Computed values

With HSE06, we obtain for a defect pair of a substitutional Mg impurity at the Al site and a substitutional Ca impurity at the Al site in 2H-AlN (-1 charge state, S = 1/2, symmetry close to Cs) an integrated spin density summed over all Al sites of 0.00 electrons, an integrated spin density summed over all Ca sites of 0.05 electrons, an integrated spin density summed over all Mg sites of 0.00 electrons and an integrated spin density summed over all N sites of 0.95 electrons. Calculations on a defect pair of a substitutional La impurity at the Al site and a substitutional Ga impurity at the Al site in corundum (Al₂O₃) (charge state +1, total spin 1/2, approximate point group C1) with r²SCAN on HSE06 geometries yield an integrated spin density summed over all Al sites of -0.01 electrons, an integrated spin density summed over all Ga sites of -0.01 electrons, an integrated spin density summed over all La sites of 0.03 electrons and an integrated spin density summed over all O sites of 0.99 electrons. With DD-PBE0 on HSE06 geometries, we obtain for a defect pair of a substitutional N impurity at the O site and a substitutional Al impurity at the Ge site in α-quartz GeO₂ in P3₁21 (0 charge state, S = 1, near-C1 symmetry) an integrated spin density summed over all Al sites of 0.00 electrons, an integrated spin density summed over all Ge sites of 0.00 electrons, an integrated spin density summed over all N sites of 1.86 electrons and an integrated spin density summed over all O sites of 0.14 electrons. With PBEsol on HSE06 geometries, we obtain for a defect pair of a substitutional N impurity at the O site and a substitutional Al impurity at the La site in A-type La₂O₃ (charge state +2, total spin 1/2, O site with CN = 4 (avg. O–La 2.39 Å), point group ≈ C1) an integrated spin density summed over all Al sites of 0.01 electrons, an integrated spin density summed over all La sites of 0.03 electrons, an integrated spin density summed over all N sites of 0.61 electrons and an integrated spin density summed over all O sites of 0.35 electrons. Calculations on Al on Hf's site next to Ti on Hf's site in HfZrO4 in Pc (polar orthorhombic phase, Hf and Zr in alternate (001) planes, charge 0, spin 1/2, about C1 symmetry) with HSE06 (remark: a lower, rearranged state exists) yield an integrated spin density summed over all Al sites of -0.01 electrons, an integrated spin density summed over all Hf sites of 0.00 electrons, an integrated spin density summed over all O sites of 1.03 electrons, an integrated spin density summed over all Ti sites of -0.01 electrons and an integrated spin density summed over all Zr sites of -0.01 electrons. Calculations on a substitutional Al impurity at the Y site in cubic Y₂O₃ (charge state -1, total spin 1/2, Y site with CN = 6 (avg. Y–O 2.28 Å), point group ≈ C1) with DD-PBE0 on HSE06 geometries yield an integrated spin density summed over all Al sites of 0.00 electrons, an integrated spin density summed over all O sites of 0.38 electrons and an integrated spin density summed over all Y sites of 0.61 electrons.